Simulation summary

* diamond-cubic Ge (Fd-3m), $\mathrm{S_{Ge}}$–$\mathrm{Va_{Ge}}$ complex, at the measured lattice, charge 0, atom: S with 3 Ge at 2.42 Å, part of the defect: r2SCAN ΔSCF (remark: such values missed their lab check, which had only other elements; the ground state's spin is unsure; one k-point can split like atoms by about 0.3 eV) S 2p core-level shift with respect to S_Ge in the 0 charge state 0.33 eV, initial-state S 2p binding-energy shift with respect to the S_Ge defect with charge 0 0.26 eV, core-hole screening contribution to the S 2p binding-energy shift with respect to substitutional S_Ge with charge 0 0.07 eV
* short-circuited TiN(111)/Hf$_{0.5}$Zr$_{0.5}$O$_{2}$(001)/TiN(111) capacitor with a polar Pca2_1 film and Ti-terminated electrodes, 8 cation planes thick, ordered alloy, rock-salt TiN strained to fit the film, abrupt single-domain model, polarization counted from cubic fluorite, polarized from bottom to top, with one added O atom in the top electrode, one per 79 Å², neutral cell, planes counted from the interface that the polarization points away from: r2SCAN+rVV10 (remark: not checked against measurements; an electrode reconstructed; the defect may be spread over several sites; the film became distorted at an interface) band shift ΔE in cation layer 1 (defective minus pristine, Fermi levels aligned) -0.01 eV, band shift ΔE in cation layer 2 (defective minus pristine, Fermi levels aligned) -0.02 eV, band shift ΔE in cation layer 3 (defective minus pristine, Fermi levels aligned) -0.02 eV, band shift ΔE in cation layer 4 (defective minus pristine, Fermi levels aligned) -0.02 eV, band shift ΔE in cation layer 5 (defective minus pristine, Fermi levels aligned) -0.02 eV, band shift ΔE in cation layer 6 (defective minus pristine, Fermi levels aligned) -0.02 eV
* O vacancy near the interface of SiO$_{2}$ on polar GaN surfaces, interface 1 between GaN (Ga face, (0001)) and amorphous SiO$_{2}$, 2.5 Å into the SiO$_{2}$: HSE (remark: one site in one model; the defect moves or rebonds away from this site; this method missed its lab check) (+2/0) charge transition level above the VBM of GaN 1.67 eV
* W on Ga's site with added F near the interface of amorphous HfO2 on amorphous InGaZnO4, 1.4 Å into the amorphous InGaZnO4 from interface 1: TASK (remark: one site in one model; shallow levels aren't counted; includes a wider rearrangement of the stack) equilibrium charge state over the entire bandgap of amorphous InGaZnO$_{4}$ 2 e
* alpha-Al$_{2}$O$_{3}$ (R-3c), $\mathrm{C_{Al}}$–$\mathrm{Hf_{Al}}$ complex, charge +1, spin 1/2, about C3 symmetry, nucleus: Al with 6 O at 1.77 to 2.21 Å, 3.0 Å from the atom with the most spin, mean of 3 alike: HSE (remark: this charge is never the stable one; the isotropic part lacks core polarization) a$_{iso}$(²⁷Al) 6.32 MHz, b(²⁷Al) = (A$_{∥}$ − A$_{iso}$)/2 1.12 MHz
* one Al adatom at the A step of Os(0001), the step with a square microfacet: transition-state theory on RPBE with r2SCAN+rVV10's prefactor (remark: the same calculation in r2SCAN+rVV10 missed its lab check on barriers) per-path rate constant for hopping along the foot of the step at 25 °C 0.53 s⁻¹, per-path rate constant for hopping along the foot of the step at 100 °C 230 s⁻¹, per-path rate constant for hopping along the foot of the step at 250 °C 230000 s⁻¹, per-path rate constant for hopping along the foot of the step at 400 °C 1.1e+07 s⁻¹
* clean (100)-oriented TiN surface, C atom (in C2H6N; bonded to 3 H and N; one of 2 alike) of the adsorbed product of the step Hf(NMe2)4 → Hf(NMe2)3* + NMe2*, coverage = 0.86/nm2: r2SCAN ΔSCF on r2SCAN+rVV10 geometries (remark: not checked against measurements; the program warned about the relaxation's electronic state; the product may have lower forms; the hole is probably overscreened in this small cell) core-level C 1s binding-energy shift (relative to C bonded to 3 H and N in gaseous Hf(NMe2)4, a mean over 8 such atoms, after adding the adsorbate-free surface's work function) -2.00 eV, final-state (screening) part of the C 1s shift (relative to C bonded to 3 H and N in gaseous Hf(NMe2)4, a mean over 8 such atoms, after adding the adsorbate-free surface's work function) -1.96 eV
* ordered In$_{0.125}$Al$_{0.875}$N (Cm), $\mathrm{Pd_{Al}}$, ordered compound, not a random alloy, Wyckoff site 2a, 4 × N at d$_{avg}$ = 1.91 Å: DD-RSH-CAM (remark: less sure for a partly filled d or f shell) trap level E$_{t}$ − E$_{v}$ (2-/3-) 4.90 eV, trap depth E$_{c}$ − E$_{t}$ (2-/3-) 0.31 eV
* hexagonal La$_{2}$O$_{3}$ (P-3m1), $\mathrm{F_{O}}$–$\mathrm{Sr_{La}}$ complex, net charge 0, on the oxygen lattice site with 6 O–La bonds of 2.73 Å: r²SCAN (remark: such values missed their lab check) mean initial-state O 1s binding energy shift of 2 atoms at 5.4 Å from the defect centre, relative to the pristine crystal 0.08 eV, ΔE$_{B}$(O 1s) w.r.t. perfect bulk (initial-state approx., 1 atom, 6.4 Å from defect center) 0.08 eV
* saturated AlN(10-10) with one Al–NH$_{2}$ bond per topmost Al and one N–H bond per topmost N, band of the Al-N stretch of NH2 bonded to Al (one mode per cell), simulation cell of 0.9 nm²: r2SCAN+rVV10 average length of the stretching bonds 1.829 Å, Cartesian spring constant between the bonded atoms along the internuclear axis 15.5 eV/Å², participation of the named motion in the band 76 %
* amorphous In-Ga oxide (In:Ga = 1:1), O atom (bonded to 2 In and 1 Ga; 3.37 Å from the defect) at an O vacancy holding one H (charge -1; as H on metal; the missing O was bonded to 2 In and 1 Ga; nearest metals Ga at 1.5 Å, In at 1.8 Å, In at 2.3 Å, Ga at 3.0 Å and Ga at 3.3 Å): HSE06 on r2SCAN geometries (remark: such values missed their lab check; a learned potential made the glass; it may ionize in a larger cell; metals trap two of the electrons, and in HSE06 such forms are almost never as stable as charge +1; the sign means little, as η is near 1) ¹⁷O quadrupolar coupling constant C_Q -3.21 MHz
* clean Ta(110), reaction F* + SiF3* → SiF4 (ligand's removal by a reducing agent's fragment; following SiF4 → SiF3* + F*; the grafted Si is bonded to three Ta of the surface), surface supercell of 1.23 nm²: transition-state theory on RPBE//r2SCAN+rVV10 (remark: not checked against measurements; its electronic state is in doubt; the products lie above the transition state) log₁₀ of the first-order rate constant for barrier crossing at 100 °C, in s⁻¹ 1.0, log₁₀ of the first-order rate constant for barrier crossing at 200 °C, in s⁻¹ 3.6, log₁₀ of the first-order rate constant for barrier crossing at 300 °C, in s⁻¹ 5.3, log₁₀ of the first-order rate constant for barrier crossing at 400 °C, in s⁻¹ 6.5
* 4H-SiC (P63mc), Ru on Si's site, on the hexagonal site of Si, net spin 0 μB at charge 0 and 1 μB at charge -1: DD-r2SCAN (remark: such values missed their lab check) PL band width W(0 K) for hole capture by the -1 state 0.38 eV
* reaction of aqueous HF$_{2}$⁻ with Sn(OH)$_{3}$–OIn(OH)$_{2}$(H$_{2}$O) breaking the Sn–O bond (cluster model of an oxide of In, Ga, Zn or Sn, e.g. IGZO or ITO), explicit solvation by 3 further H2O, 1 mol dm⁻³ etchant, mechanism in which the metal first coordinates the new ligand: ωB97M-V/C-PCM//B3LYP-D4 (remark: this method missed its lab check; includes the metal's uptake of water; the metal may hold too few waters; forms with a further bridge, which can be much lower, were left out) G(product complex) − G(separated reactants) at 25 °C -140.1 kJ/mol
* bare cubic TaN(100), recoil ejection of Ta from the surface, momentum imparted along the outward normal to Ta lying 0.35 Å below the uppermost atom and held to the surface by 5 Ta-N bonds, 0.77 nm² surface cell at 0 K: r²SCAN mean length of its Ta-N bonds to the surface before the kick 2.20 Å, pre-recoil Bader charge Q$_{B}$ of the Ta that receives the kick 1.84 e, pre-recoil average Bader net charge of the nitrogen atoms bonded to it -1.74 e
* zinc-blende GaAs, $\mathrm{Ta_{i}}$, charge +1, spin 1, about C3v symmetry, nucleus: As with 4 Ga at 2.47 to 2.55 Å and 1 Ta at 2.83 Å, 2.83 Å from the atom with the most spin, mean of 3 alike: DD-PBE0 on HSE06 geometries (remark: the isotropic part lacks core polarization) ⁷⁵As isotropic hyperfine coupling constant a$_{iso}$ -3.19 MHz, ⁷⁵As anisotropic hyperfine constant b (A∥ = a + 2b) 16.3 MHz
* Si$_{0.5}$Ge$_{0.5}$(100) surface with OH on the Si atom and H on the Ge atom of every dimer, on alternating sides of the dimer row, etch step (*GeH)(*Si)2Si(OH) + HF(g) + HF(g) → (*GeH)(*Si)SiF(OH) + *SiH + HF(g) (HF breaking the Si-Si back bond, with a second HF as the proton's relay), initial d(Si–O) = 1.66 Å, d(Si–Si) = 2.35 and 2.36 Å, d(Si–Ge) = 2.47 Å at the reacting Si, 2.35 Å bond cleaved, 1.22 nm² supercell: r2SCAN+rVV10 (remark: this method missed its lab check on barriers; one random arrangement of the alloy) energy barrier from the adsorbed reactants to the transition state 1.42 eV, transition state energy E$_{TS}$ referenced to the free reactants -0.02 eV, reverse barrier from the adsorbed products 1.23 eV
* the reaction CH3CH(CH3)OH* → CH3CH(CH3)O* + H* on Ru(0001) precovered with 1.3 dmbd per nm², 1.59 nm² cell, dmbd: 2,3-dimethylbutadiene: harmonic transition-state theory on rev-vdW-DF2 (remark: this method missed its lab check on clean surfaces' barriers; may be too fast, as any rise to the separated fragments isn't counted) log₁₀ of the forward rate constant k$_{f}$ (s⁻¹) at 200 °C 9.2, log₁₀ of the forward rate constant k$_{f}$ (s⁻¹) at 300 °C 9.8, log₁₀ of the forward rate constant k$_{f}$ (s⁻¹) at 400 °C 10.3
* a-InGaZnO (In:Ga:Zn = 2:1:3), O atom (bonded to 1 In and 3 Zn; 3.86 Å from the defect) at interstitial H (charge -1; as a hydroxyl; nearest metals Zn at 2.6 Å, Zn at 2.6 Å, In at 2.6 Å, In at 2.8 Å and In at 2.8 Å): r²SCAN (remark: such values missed their lab check; a learned potential made the glass; it may ionize in a larger cell; metals trap two of the electrons, and in HSE06 such forms are almost never as stable as charge +1; includes a lasting rearrangement of the glass) ¹⁷O quadrupolar coupling constant C_Q 2.59 MHz, quadrupole asymmetry parameter η 0.81
* added iridium atom in amorphous SiOₓ at x = 1.5, ensemble mean over amorphous models, lowest-energy site in each: HSE06 on r2SCAN geometries (remark: not checked against measurements; the glass is a bond-switching model) trap level E$_{t}$ − E$_{v}$ (1+/0) 1.54 eV, trap level E$_{t}$ − E$_{v}$ (0/1-) 2.09 eV
* the aqueous equilibrium [Pb(C3H2O4)(H2O)3] ⇌ [Pb(C3H2O4)(OH)(H2O)2]⁻ + H⁺, ligand, in any protonation state: malonate: r2SCAN-D4/SMD//B3LYP-D4 with no outer waters and a literature proton hydration energy (remark: the same calculation in ωB97M-V/SMD missed its lab check; the method's mean absolute error on like measurements is 4.0 log units) acidity constant pK_a at 25 °C 11.2
* an O vacancy with added F near the interface of amorphous Al2O3 on amorphous In3GaZn2O8, 6.7 Å into the amorphous In3GaZn2O8 from interface 2: r²SCAN (remark: one site in one model; the defect moves or rebonds away from this site; a lower structure may be missing; includes a wider rearrangement of the stack; its depth differs with its charge; not checked against measurements) passivation reaction energy referenced to F$_{2}$ molecules, with the Fermi level at mid-gap of amorphous In$_{3}$GaZn$_{2}$O$_{8}$ (negative = exothermic) -2.79 eV, E$_{reaction}$ (passivation by HF, −1/2 H$_{2}$) at E$_{F}$ = E$_{midgap}$ of a-In$_{3}$GaZn$_{2}$O$_{8}$, negative for exothermic 0.03 eV
* aqueous conversion of [Ce(C8H4O4)(H2O)8]⁺ (tricapped trigonal prismatic, doublet, ligand bound by 1 carboxyl O) to [Ce(C8H4O4)(H2O)7]⁺ (square antiprismatic, doublet, ligand bound by 1 carboxyl O), balanced by liquid water; ligand, in any protonation state: phthalate: PBE0-D3(BJ)/SMD//B3LYP-D4 with no outer waters (remark: not checked against measurements) ΔG⦵ at 25 °C -9.5 kJ/mol
* clean Pt(111), ordered monolayer of the phosphonic acid C4H11O3P (R-PO(OH)2 → RPO3* + H2, R = butyl), Γ = 3.75 molecules nm⁻², 1/cell: r2SCAN+rVV10 on rev-vdW-DF2 geometries (remark: this kind of calculation missed its lab check; such changes were mostly too negative) coating-induced work function change -1.33 eV